First-principles data

α-thorium by r2SCAN → density 12.04 g/cm³, cohesive energy 5.94 eV/atom, states at Fermi level 1.155 per eV per atom; vs lab value: density = 11.72 g/cm³ (ccp), cohesive energy = 598.3 kJ/mol, or 6.201 eV per atom (standard enthalpy of atomisation)
LiCrVF₆ in P-31c, #163 by r2SCAN → density 3.91 g/cm³, energy above competing phases 15 meV/atom, cohesive energy 4.79 eV/atom